DFT results

crystal	symmetry	method	remark	enthalpy of mixing ΔH_mix from the P3m1 end members CdHgSSe and PbHgSSe [meV/atom]
ordered Cd0.5Hg1.5PbS1.5Se1.5	P31m, trigonal	WC	doubtful: it includes the strain energy of another functional's geometry	2.660